Calculated properties

HISS gives the (100) surface of BaCoTe2O8 (space group C2/m) (4.2 Å film) (remark: doubtful) a valence band maximum below the vacuum level of 7.41 eV.

r2SCAN gives BaNiSi(001) (space group #64) (3.8-Å-thick slab) a mean nearest-neighbor separation of 2.536 Å, a slab thickness d between the centres of the outermost atoms of 2.622 Å and a minimum atomic pair distance r_min of 2.115 Å.

PET-OMat-S (machine-learned potential) gives cobalt at the gold position (Co_Au) (site 2 of 4) in Au9AgIn2 (space group #123) (1-in-18 replacement) a substitution energy E_sub of 0.70 eV.

BEEF-vdW gives Au3Ge2(100) (space group #2) (19.5-Å-thick slab) (remark: doubtful: it includes the strain energy of another functional's geometry) a specific surface energy of 0.48 J m-2.

PBEsol predicts that AgCuNiSn (space group #40) has an electronic density of states near the Fermi level (within about 0.4 eV) of 0.428 states/eV per atom.

optB88-vdW predicts that a neutral Cu-on-Pd antisite (next to 4 Cu and 8 Pd) in NbPd6Cu (space group P4/mmm) (32-atom cell) has an electronic density of states near the Fermi level (within about 0.4 eV) of 0.700 states/eV per atom.

HISS predicts that niobium at the tantalum position (Nb_Ta) in TaIrCo (space group #194) (16.7% Nb-doped) has an electronic density of states near the Fermi level (within about 0.4 eV) of 0.450 states/eV per atom.

PET-OMAD-S (machine-learned potential) predicts that Mg2CdZnS4 (space group #8) has a heat of formation of -1.07 eV per atom.

r2SCAN+SOC gives germanium at the aluminum position (Ge_Al) (next to 8 Al and 4 Cu) in CuAl7 (space group #8) (1-in-42 replacement) (remark: doubtful: it includes the strain energy of another functional's geometry) a substitution energy E_sub of 0.61 eV.

GW (G0W0 from r2SCAN) predicts that germanium at the oxygen position (Ge_O) in delafossite CuInO2 (space group #166) (1-in-26 replacement) has a calculated width of the largest electronic gap close to EF of 1.360 eV and a calculated occupied-unoccupied gap of 1.360 eV.

WC predicts that a neutral germanium self-interstitial (Ge_i) in BaGa2Ge2 (space group #63) (30-atom host supercell) has an electronic density of states near the Fermi level (within about 0.4 eV) of 0.260 states/eV per atom.

LDA predicts that tungsten at the niobium position (W_Nb) (14-fold site) in Ti2Nb5Mo (space group #139) (1-in-20 replacement) (remark: doubtful: it includes the strain energy of another functional's geometry) has a substitution energy E_sub of -0.12 eV.

r2SCAN gives a freestanding sheet of MnAs2F12 a highest spin moment of any atom of 4.620 Bohr magnetons.

r2SCAN gives tantalum at the vanadium position (Ta_V) (6-fold site) in V4C3Si (space group #194) (12.5% Ta-doped) an electronic density of states near the Fermi level (within about 0.4 eV) of 0.592 states/eV per atom.

PET-OMAD-S (machine-learned potential) predicts that Sc4Ru2PdGa (space group R-3m) has a lowest zone-center optical phonon frequency (negative if imaginary) of 87.61 cm⁻¹.

PBEsol predicts that a neutral Cu vacancy in KMgCuS2 (space group P2/c) (40-atom cell) (remark: doubtful: it relaxed to a cell whose proportions differ from the given one's by over 8%) has a total magnetization of the cell of 1 Bohr magnetons and a highest spin moment of any atom of 0.330 Bohr magnetons.

r2SCAN predicts that Pt substituting for In in AgInTe2 (space group I-42d) (1 in 8) has a substitution energy E_sub of 1.86 eV.

HSE06 predicts that CaPtSiGe2 (space group #107) has an electronic density of states near the Fermi level (within about 0.4 eV) of 0.263 states/eV per atom.

PBEsol predicts that platinum at the gold position (Pt_Au) in Ca4AuAg2In (space group #166) (1-in-4 replacement) has an electronic density of states near the Fermi level (within about 0.4 eV) of 0.589 states/eV per atom.

PBEsol gives AuBiO2(001) (space group #11) (11.8-Å-thick slab) a specific surface energy of 0.23 J m-2.

HSE06 gives yttrium at the strontium position (Y_Sr) in SrBi2O6 (space group #162) (1-in-6 replacement) (remark: doubtful: it includes the strain energy of another functional's geometry) a substitution energy E_sub of -1.48 eV.

r2SCAN gives CaCu2O3(100) (space group #59) (4.1-Å-thick slab) a valence band maximum below the vacuum level of 4.80 eV.

r2SCAN gives a neutral molybdenum vacancy defect (Vac_Mo) (site 1 of 5) in WMo8Pt3 (space group #10) (24-atom host supercell) an average outward movement of the atoms coordinating the defect site of -0.020 Å and a largest displacement of a host atom of 0.058 Å.

PBEsol gives a neutral chlorine vacancy defect (Vac_Cl) in K2WCl4Br2 (space group #87) (36-atom host supercell) (remark: doubtful: a missing or small moment may come from starting with too little spin, or none) an electronic density of states near the Fermi level (within about 0.4 eV) of 0.783 states/eV per atom.